Calculated properties

TaIrB3 (Cmcm, No. 63) by DFT-r2SCAN => wavelength of the dip in reflectivity 520 nm, R at the reflectance dip 48 %
RbIn5Br6 (C2/m, No. 12) by r²SCAN+rVV10 => E_form -0.88 eV per atom